When a (100) slab of monoclinic BaIr2Sb2 (No. 11) is calculated with the study of adsorption in HSE06 (starting from r²SCAN's structures), the hybrid-DFT (HSE06) adsorption energy for *O is 0.26 eV, the hybrid-DFT (HSE06) adsorption energy for *C is 2.69 eV and the carbon adsorption energy minus oxygen adsorption energy with the HSE06 hybrid functional is 2.428 eV.

We ran r2SCAN on monoclinic Hf3Ni2Zr2 (No. 12) and found that its ΔH_f is -0.27 eV/atom.

When orthorhombic Ba4O10Ti3 (No. 64) is calculated with r²SCAN+rVV10, the compression modulus is 109 GPa.

When ZnSiN2 (Pmc21) is calculated with r2SCAN, the compression modulus is 215 GPa.

We ran HSE06 on monoclinic GeN4SnZn2 (No. 7) and found that its theoretical direct band gap is 2.19 eV and its theoretical band gap with SOC is 2.19 eV.

When a (20-1) slab of monoclinic Ba3Mo2O8 (No. 5) is calculated with r²SCAN+U, the adsorption energy of atomic hydrogen on a surface anion is -0.16 eV.

When monoclinic F5NaSn (No. 15) is calculated with HSE06, the theoretical direct band gap is 6.94 eV.

When a (101) slab of orthorhombic Ir3Li (No. 44) is calculated with r2SCAN, the surface formation energy is 2.40 J/m^2.

We ran r²SCAN+rVV10 on the (111) surface of SrAl4O7 (C2/c) and found that its ionization potential is 5.78 eV.

We ran r2SCAN on tetragonal B2GeTa4W (No. 140) and found that its volumetric mass density is 15.00 g cm⁻³, its energy relative to competing phases is -42 meV/atom, its cohesive energy of the solid is 7.66 eV/atom and its density of states at the Fermi level is 0.22 per eV per atom.

When Ba4Sb4Te11 (Pnnm) is calculated with r²SCAN+rVV10, the ΔH_f is -0.96 eV/atom.

We ran r2SCAN on hexagonal PrPt5 (No. 191) (remark: 4f moments left out) and found that its net magnetic moment μ is 0.00 μB per atom.

When a (10-11) slab of hexagonal C2GaHf3 (No. 194) is calculated with r2SCAN, the surface formation energy is 2.29 J/m^2.

We ran the study of a defect (r²SCAN+rVV10, against HSE06's band edges) on a Cu_Mg center in monoclinic Mg3SSe2 (No. 9) and found that its E_form (mid-gap Fermi level, growth conditions favoring the defect) is 0.71 eV.

We ran HSE06 on Sr8Ga16S31 (P1) and found that its theoretical direct band gap is 2.80 eV and its theoretical band gap with SOC is 2.80 eV.

We ran r2SCAN on orthorhombic CaO5Ti2 (No. 59) and found that its Fröhlich electron–LO-phonon coupling constant α for the conduction band is 2.79, its Fröhlich polaron binding energy for electrons is 224.6 meV, its large-polaron mass m_pol (electrons) is 2.743 m_0, its electronic dielectric constant used for the polaron calculation is 3.98, its total (electronic + ionic) dielectric constant used for polaron modeling is 11.8 and its mode-averaged longitudinal polar-optical phonon energy is 79 meV.

When monoclinic P2Sr3 (No. 12) is calculated with r²SCAN+rVV10, the net magnetic moment μ is 0.00 μB per atom.

When the (010) surface of TaBe (Cmcm) is calculated with r2SCAN, the work function is 3.60 eV.

When orthorhombic B4MoY (No. 55) is calculated with r²SCAN+rVV10, the average surface energy of the equilibrium crystal shape is 2.867 J/m^2, the area fraction of the dominant facet family in the Wulff shape is 35 %, the flatness of the Wulff polyhedron is 1.03, the particle elongation (Gibbs–Wulff construction) is 1.05, the ECS sphericity is 0.94 and the E_form (5 nm NP) is -0.448 eV/atom.

We ran r2SCAN on a (10-10) slab of AlCTa2 MAX phase and found that its surface formation energy is 2.25 J/m^2.

We ran G₀W₀@r²SCAN on monoclinic O7Sc2Ti2 (No. 12) (start: r²SCAN) and found that its G0W0-corrected r2SCAN minimum direct band gap is 6.08 eV and its difference between the direct and fundamental band gaps (G0W0 from r2SCAN) is 0.11 eV.

When a (110) slab of chalcopyrite AgInSe2 is calculated with RPBE (remark: relaxed again to a volume 10% larger than its try's), the C adsorption energy (RPBE) is 5.16 eV.

We ran r2SCAN on LuIrSi (Pnma) and found that its compression modulus is 168 GPa.

We ran RPBE on tetragonal HgSb4Sn2Zn (No. 82) (face: (1 1 0)) (remark: on (110)) and found that its potential of zero charge (RPBE) is -0.50 V and its RPBE electric double-layer capacitance is 9.9 μF/cm².